Simulation summary

crystal, space group, method, result
Hf2B3, Cmcm, PBEsol, calculated band gap 0.00 eV
CrGaAl2, I4/mmm, r2SCAN, density of states within about 0.4 eV of the Fermi level 0.266 states/eV per atom; largest spin moment on one atom 2.797 μB